Simulation summary

Crystal & Case & Method & Remark & ¹⁷O a_iso [MHz] & ¹⁷O hyperfine coupling A_xx (smallest-magnitude principal value) [MHz] & ¹⁷O hyperfine principal value (intermediate in magnitude) [MHz] & Principal ¹⁷O hyperfine coupling constant of largest magnitude [MHz] \\
\hline
low-density a-InGaZnO₄ (ρ = 5.53 g/cm³) & O atom (neighbours Ga at 1.85 Å (which has 4 O), Ga at 1.89 Å (3 O), Zn at 2.01 Å (4 O); 2.94 Å from the defect) at an O vacancy (charge +1; the missing O was bonded to 1 In and 2 Ga; nearest metals Ga at 1.7 Å, In at 1.8 Å, Ga at 2.5 Å, Zn at 3.4 Å and In at 3.4 Å) & LAK on r2SCAN geometries & not checked against measurements; a learned potential made the glass; this form is never the stable one in HSE06 & -90.0 & -78.0 & -78.0 & -112 \\
Ga₂O₃ in the amorphous state & O atom (neighbours Ga at 1.91 Å (which has 4 O), Ga at 1.94 Å (5 O), Ga at 1.96 Å (4 O); 2.39 Å from the defect) at an O vacancy (charge +1; the missing O was bonded to 2 Ga; nearest metals Ga at 1.7 Å, Ga at 1.9 Å, Ga at 3.0 Å, Ga at 3.5 Å and Ga at 3.6 Å) & r2SCAN & not checked against measurements; a learned potential made the glass; this form is never the stable one in HSE06 & -33.0 & -19.6 & -19.8 & -59.7 \\